Calculated properties

Calculations on MgV2O5 [Cmcm] with r²SCANh yield a theoretical band gap of 3.07 eV.

With HSE06, we obtain for cubic IrSbTe [P2_13, #198] a theoretical band gap of 1.26 eV.

Calculations on the (011) facet of orthorhombic ordered Ta0.1875Nb0.8125 [Amm2, #38] with r2SCAN yield a surface energy of 2.41 J/m².

Calculations on rhombohedral MgZrO3 [R-3, #148] with r2SCAN yield an electronic permittivity by r2SCAN of 3.87.

Calculations on monoclinic K2Ni2C12O12·2H2O [P2_1/c, #14] with HSE06 yield a theoretical band gap of 4.35 eV.

Calculations on the (110) facet of pyrochlore Bi2Ru2O7 with r2SCAN yield a surface energy of 0.98 J/m².

Calculations on orthorhombic Cu5Au6 [Immm, #71] with LDA yield a theoretical band gap of 0.00 eV.

With r2SCAN, we obtain for monoclinic Cs3ScSe3 [C2/m, #12] a bulk modulus of 16 GPa.

With HSE06, we obtain for orthorhombic CuPS [Pnma, #62] a volume of 17.6 Å³ per atom.

Calculations on interstitial H in CeNBr [P4/nmm] with the study of a defect in HSE06 (with r²SCAN's lattice and size correction) yield a defect's donor level by HSE06, below the conduction-band bottom of 1.20 eV, a defect's deepest level by HSE06, from the nearer band edge of 1.20 eV and a formation energy of interstitial H⁺ at the valence-band top, from H2 gas, by HSE06 of -0.78 eV.

With r2SCAN, we obtain for the sodium interstitial in monoclinic VP4 [C2/c, #15] a binding energy of one added Na atom of -1.75 eV, a voltage for one added Na atom of -1.75 V, a volume that one added Na atom takes up of 13.9 Å³ and a change of the cell's net moment with one Na atom added of 0.09 μB.

With r²SCAN+rVV10, against HSE06's band edges, we obtain for Fe on Er's site in RbErZnSe3 [Cmcm] (remark: 4f levels left out) a defect's donor level, below the conduction-band bottom of 2.83 eV, a defect's acceptor level, above the valence-band top of 1.32 eV and a defect's deepest level, from the nearer band edge of 1.32 eV.